Simulation summary

Q: What does r²SCAN give for Hf2Cu2GeSiBiSb (space group I212121, #24)?
A: The mean distance from Bi to its 8 nearest neighbours is 2.838 Å.

Q: What does HSE give for monoclinic Bi$_{3}$Fe$_{2}$SbF$_{16}$ (space group Cm)?
A: The mean distance from Bi to its 8 nearest neighbours is 2.435 Å and the mean distance from Sb to its 8 nearest neighbours is 2.420 Å.